Computed values

DFT-r2SCAN run on B2 CuPd, at 300 K (remark: metallic, and in good metals electrons carry most of the heat; the lattice part leaves out scattering by electrons, so may be too high) finished: electronic thermal conductivity by Wiedemann Franz at 300 K = 200 W/(m K), lattice thermal conductivity = 6.6 W/(m K), isotopically pure lattice thermal conductivity = 6.7 W/(m K), lattice thermal conductivity in 100 nm grains = 5.7 W/(m K), lattice thermal diffusivity = 2.2 mm²/s, isochoric heat capacity = 2.98 MJ/(m³ K), heat capacity weighted anharmonic linewidth percent of frequency = 3.3
DFT-r2SCAN run on trigonal zirconium gallium nitride (Zr10Ga6N) (space group P-31m) finished: superconducting temperature at other mu star (0.10) = 8.3 K, superconducting temperature at other mu star (0.16) = 5.2 K